Simulation summary

crystal & symmetry & case & theory & calculated energy gap [eV] & observed \\
\hline
zinc-blende GaP & No. 216 & (001)-plane biaxial strain: +0.8% & GW (G0W0 from PBE) & 1.95 & unstrained GaP (zincblende, F-43m): band gap = 2.25 eV (300 K) \\